{"formula": "monoclinic LiYSiO₄", "sg": "P2₁/c, No. 14", "xc": "HSE06", "theoretical bandgap energy [eV]": 6.98}
{"formula": "monoclinic Pb₂HgO₂Cl₂", "sg": "C2/m, No. 12", "xc": "HSEsol", "theoretical bandgap energy [eV]": 3.23}
{"formula": "cubic cesium hexafluorogermanate", "sg": "Fm3̄m, No. 225", "xc": "HSE06", "theoretical bandgap energy [eV]": 8.75}
{"formula": "NaScSi2O6", "sg": "C2/c", "xc": "HSE06", "theoretical bandgap energy [eV]": 7.07}